Simulation summary

Sc substituting for Zr in 1T-ZrTe2 in P-3m1 (1 in 9) was studied in r2SCAN+D3(BJ), where its substitutional energy equals -0.39 eV. Within r2SCAN+SOC, Cu$_{Rh}$ in intermetallic VRh$_{2}$Ga in P4/mmm (substitution level 1/16) is found to have a substitutional energy of 1.19 eV. Within DFT-HSE06, K$_{Ba}$ in barium cerium platinum oxide (Ba$_{2}$CePtO$_{6}$) in Fm-3m (substitution level 1/6) (remark: doubtful: it includes the strain energy of another functional's geometry) is found to have a substitutional energy of 4.61 eV. Pd$_{Ag}$ (next to 9 Ag and 3 Au) in intermetallic AuAg$_{5}$ in P-62m (substitution level 1/30) was studied in vdW-DF-cx (remark: doubtful: it includes the strain energy of another functional's geometry), where its substitutional energy equals -0.32 eV. Mo$_{Zr}$ (site 2 of 2) in AuZr$_{4}$C$_{2}$As in P-6m2 (substitution level 1/16) was studied in r2SCAN+SOC (remark: doubtful: it includes the strain energy of another functional's geometry), where its substitutional energy equals 1.61 eV. Pt$_{Ag}$ (next to 12 Ag) in intermetallic Ag$_{3}$Cu$_{2}$ in R-3m (substitution level 1/21) was studied in MACE-MPA-0 (machine-learned potential), where its substitutional energy equals -0.10 eV. Within DFT-r2SCAN, Au$_{Al}$ in C54 Al$_{2}$Ru (substitution level 1/16) is found to have a substitutional energy of 2.31 eV. Zr substituting for Sc (11-fold site) in Sc4Pt2Zn in R-3m (1 in 16) was studied in DFT-PBEsol, where its substitutional energy equals 0.58 eV. Within DFT-PBEsol, Sr$_{Ba}$ (site 1 of 2) in sodium barium ruthenium oxide (NaBa$_{3}$Ru$_{2}$O$_{9}$) in P-3m1 (substitution level 1/6) is found to have a substitutional energy of 0.19 eV. Within r2SCAN+D3(BJ)+SOC, Nb$_{Hf}$ (site 1 of 3) in intermetallic Hf$_{5}$Rh$_{4}$Zn in P4/mmm (substitution level 1/20) (remark: doubtful: it includes the strain energy of another functional's geometry) is found to have a substitutional energy of 1.25 eV. Ru$_{Ir}$ in iridium oxide (IrO$_{2}$) in P4$_{2}$/mnm (substitution level 1/8) was studied in DFT-PBEsol, where its substitutional energy equals -0.81 eV. Within DFT-HSE06, Mg$_{Ca}$ in calcium hafnium nitride (CaHfN$_{2}$) in R-3m (substitution level 1/16) is found to have a substitutional energy of 0.90 eV. Ge$_{O}$ (3-fold site) in baddeleyite (ZrO$_{2}$) (substitution level 1/16) was studied in MACE-MPA-0 (machine-learned potential), where its substitutional energy equals 8.94 eV. Within DFT (LDA), Ca$_{Ag}$ in Ga$_{3}$AgAs$_{2}$Se$_{2}$ in P-4m2 (substitution level 1/4) (remark: doubtful: it includes the strain energy of another functional's geometry) is found to have a substitutional energy of -2.75 eV. Within DFT-r2SCAN, Ir substituting for Ti (3-fold site) in Ti8C5 in R-3m (1 in 16) is found to have a substitutional energy of 0.92 eV. Co$_{Nb}$ in intermetallic NbAu$_{2}$ in P6/mmm (substitution level 1/9) was studied in DFT-PBEsol (remark: doubtful), where its substitutional energy equals 2.11 eV. Cd$_{Pd}$ in intermetallic TiPd$_{2}$ in I4/mmm (substitution level 1/18) was studied in PET-OMat-S (machine-learned potential), where its substitutional energy equals 0.46 eV. Cl substituting for Br in Ba3InSe4Br in Fmmm (1 in 4) was studied in optB88-vdW (remark: doubtful: it includes the strain energy of another functional's geometry), where its substitutional energy equals -0.38 eV. Within r2SCAN+rVV10, Mo$_{Ge}$ in GeBi$_{4}$Te$_{7}$ in P-3m1 (substitution level 1/4) is found to have a substitutional energy of 1.14 eV. Zr$_{Ti}$ in titanium selenide (Ti$_{3}$Se$_{4}$) in P6$_{3}$/m (substitution level 1/12) was studied in DFT-PBEsol, where its substitutional energy equals -0.21 eV. Within DFT-PBEsol, Sn substituting for In (site 1 of 3) in In6GaSb7 in C2/m (1 in 18) is found to have a substitutional energy of -0.08 eV. Within DFT-HSE06, Hf substituting for Nb (site 1 of 2) in monoclinic Nb6C5 in C2/m (1 in 18) is found to have a substitutional energy of -0.67 eV. Within DFT-PBEsol, Au$_{Ni}$ (site 3 of 4) in intermetallic Hf$_{2}$Ni$_{9}$Al in P4/mmm (substitution level 1/36) is found to have a substitutional energy of 0.30 eV. In substituting for Ag in AgCu7 in Cmmm (1 in 4) was studied in PET-MAD-S 1.6 (machine-learned potential), where its substitutional energy equals -0.12 eV.